Simulation summary

| Crystal | Symmetry | Case | Theory | Remark | Result |
|---|---|---|---|---|---|
| KNbN2 | Pna21 | interstitial He | r2SCAN | - | Eb of one added He atom -0.56 eV; V(host + one He atom) − V(host) 5.2 Å3; ΔM_tot of the cell on adding one He atom 0.00 Bohr magnetons |
| Al8Pd7 | #221 | helium in an interstitial position (He_i) | r2SCAN | in a cell of 15 atoms | Eb of one added He atom -1.40 eV; V(host + one He atom) − V(host) 4.1 Å3 |